aqueous half-reaction [MoCl(OH)3(H2O)2] + e⁻ ⇌ [MoCl(OH)3(H2O)2]⁻
functional: PBE0-D3(BJ)/SMD//B3LYP-D4 with 12 explicit outer waters
remark: the method's mean absolute error on like measurements is 0.19 V
standard reduction potential on the SHE scale: -0.40 V

*NH<sub>2</sub>NH → *NH<sub>2</sub>N + *H over Ir(211)
functional: harmonic transition-state theory on rev-vdW-DF2
remark: this method missed its lab check on barriers
log10 k<sub>f</sub>(200 °C) in s⁻¹: 3.4
log10 k<sub>f</sub>(300 °C) in s⁻¹: 5.2
log10 k<sub>f</sub>(400 °C) in s⁻¹: 6.5
log10 k<sub>b</sub> (s⁻¹ per site, unit coverages) at 300 °C: -0.6

TaSi<sub>2</sub> (P6<sub>2</sub>22, hexagonal), randomly distributed substitutional Si on Ta sites, defect-to-lattice-site ratio 3.2:100, corresponding to 10% of the tantalum positions
functional: LDA on PBEsol geometries
remark: many defects may have changed form on relaxing
Fermi-level DOS per atom: 0.32 states/(eV atom)

isolated neutral V–Zr atom pair, lowest unrestricted SCF solution located
functional: scalar-relativistic r²SCAN
⟨S²⟩ value at R = 1.2 Å: 0.75
⟨S²⟩ value at R = 1.3 Å: 0.75
⟨S²⟩ value at R = 1.4 Å: 0.75
⟨S²⟩ value at R = 1.5 Å: 1.49
⟨S²⟩ value at R = 1.6 Å: 1.76
⟨S²⟩ value at R = 1.8 Å: 3.78

isolated neutral C–Sn atom pair, lowest unrestricted SCF solution located
functional: scalar-relativistic LDA
remark: unlike r2SCAN's
net number of unpaired electrons at 1.6 Å: 0.00

wurtzite GaN (P63mc), F on N's site next to interstitial H, charge +1, C1 symmetry
functional: PBEsol at r²SCAN's lattice
mean H–Ga distance over 2 neighbors of the defect H atom in a 72-site cell with one k-point: 1.679 Å
mean F–Ga distance over 2 neighbors of the defect F atom in a 72-site cell with one k-point: 1.950 Å

amorphous SiO<sub>2</sub> with 4.1×10¹⁴ OH/cm², reaction Mo(CO)6 → Mo(CO)5* + CO at a full inhibitor layer of bis(dimethylamino)dimethylsilane (bound by SiMe2(NMe2)2 + H* → SiC4H12N* + C2H7N; 2.1 per nm²), cell footprint 1.45 nm², gas pressure set to 10 Pa
functional: transition-state theory on r²SCAN+rVV10
remark: not checked against measurements; one patch of a glass that a learned potential made; the slab has a lower form; with estimated vibrations
common logarithm of the net per-site reaction rate in s⁻¹ at 150 °C, competition from other reactions ignored: -12.8
common logarithm of the net per-site reaction rate in s⁻¹ at 250 °C, competition from other reactions ignored: -10.4
common logarithm of the net per-site reaction rate in s⁻¹ at 350 °C, competition from other reactions ignored: -8.7

clean TiN(100) with adsorbed MoCl<sub>5</sub>, molecularly adsorbed at 0.86 per nm²
functional: rev-vdW-DF2
remark: the same calculation in r2SCAN+rVV10 missed its lab check
adsorption energy (negative if bound): -5.74 eV

C (Fd-3m), Ru on C's site, in its lowest form at each charge
functional: HSE
ΔE^f (q = 0, hydrostatic, ΔV/V<sub>0</sub> = -1.5%): 536 meV
ΔE^f (q = 0, hydrostatic, ΔV/V<sub>0</sub> = +1.5%): -521 meV
change in defect formation energy at -2% biaxial strain in the (001) plane, most favorable orientation, charge state 0: 1273 meV
change in defect formation energy at +2% biaxial strain in the (001) plane, most favorable orientation, charge state 0: -1206 meV
change in defect formation energy at -1% strain under uniaxial stress along [110] for charge state 0, most favorable orientation: 309 meV
change in defect formation energy at +1% strain under uniaxial stress along [110] for charge state 0, most favorable orientation: -304 meV

Σ53 (6-41)[11-2] symmetric tilt grain boundary in diamond-cubic Si
functional: HSE
remark: not checked against measurements; may depend on the cell's size
grain boundary energy: 0.546 J m⁻²

amorphous phase of In-Ga-Zn-O with 1:3:6 cation stoichiometry, O atom (neighbours Zn at 1.91 Å (which has 3 O), Ga at 1.93 Å (4 O), Zn at 1.99 Å (4 O), Zn at 2.17 Å (4 O); 2.67 Å from the defect) at an O vacancy (charge 0; the missing O was bonded to 1 Ga and 3 Zn; nearest metals Zn at 1.5 Å, Ga at 1.5 Å, Zn at 2.0 Å, Zn at 2.3 Å and Zn at 3.4 Å)
functional: HSE06 ΔSCF on r²SCAN geometries
remark: not checked against measurements; a learned potential made the glass
O 1s XPS binding energy shift vs. the mean over O atoms in the defect-free film: 0.11 eV

HfO<sub>2</sub>(-111) (monoclinic, fluorinated, F coverage 18.3 nm⁻²), surface Hf atom (bonded to 3 O and 4 F, and to O of the adsorbate; 2.1 Å below the adsorbate-free surface's top heavy atom) beside intact adsorbed iPrOH, θ = 0.76 nm⁻²
functional: PBEsol ΔSCF on r²SCAN+rVV10 geometries
remark: its lab check passed, but had no case like this; the surface is metastable, as it has a lower form; a bond of the surface opens; less sure for a transition metal in a compound
Hf 4f7/2 chemical shift referenced to the substrate's own Hf 4f7/2 line: 0.92 eV

amorphous In-Ga-Zn oxide (In:Ga:Zn = 10:1:1), O atom (bonded to 3 In; 2.66 Å from the defect) at an O vacancy holding one H (charge -1; as H on metal; the missing O was bonded to 3 In and 1 Zn; nearest metals In at 1.7 Å, In at 2.0 Å, In at 2.3 Å, In at 3.5 Å and In at 3.9 Å)
functional: HSE06 on r²SCAN geometries
remark: such values missed their lab check; a learned potential made the glass; it may ionize in a larger cell; metals trap two of the electrons, and in HSE06 such forms are almost never as stable as charge +1
nuclear quadrupole coupling constant C_Q of ¹⁷O: 5.36 MHz

first transition state in the aqueous cleavage of the Ge-H bond of Ge(GeH3)2F-H (a cluster model of germanium) by HF, 3 further explicit waters, etchant at 1 mol/L, associative path; at this point: Ge-F forms and 2 H transfers
functional: B3LYP-D4/C-PCM
length of the Ge–H bond to the leaving group: 1.540 Å
abs(ν<sub>imag</sub>): 409 1/cm
incipient Ge–F bond length: 2.325 Å
forming bond–leaving group bond angle: 82 °

Hf4CuP (P4/mcc), r2SCAN structure
functional: HSE06 + Boltzmann transport with a constant relaxation time
remark: the same calculation in r2SCAN missed its lab check on Hall coefficients for a constant mean free path
low-field ordinary Hall constant at 295 K for a field applied along the a direction (positive if hole-like): 2.14 ×10⁻¹⁰ m³/C
ordinary part of the weak-field Hall coefficient at 295 K for H//c (R<sub>H</sub> < 0 if electron-like): 2.59 ×10⁻¹⁰ m³/C
direction-averaged initial slope dρ_H/dB of the ordinary Hall resistivity at 295 K (negative if electron-like): 2.29 ×10⁻¹⁰ m³/C

Si<sub>22</sub>C<sub>22</sub>O<sub>33</sub>H<sub>66</sub> model of organosilicate glass (SiCOH) with a methyl-to-silicon ratio of 1, one CO2 molecule, closest guest–host pair O···H at 2.40 Å, in one cell's bottleneck centred 2.23 Å from the nearest atom of the glass without the guest
functional: rev-vdW-DF2 on r²SCAN+rVV10 geometries
remark: not checked against measurements; the glass is a bond-switching model; one of the path's saddles is unconfirmed, so the barrier may be too low
E<sub>a</sub> for permeation (highest transition state on the easiest route through the glass vs. the free gas): 0.00 eV
diffusion barrier (highest point on the lowest-barrier path through the glass, relative to the lowest-energy site): 0.30 eV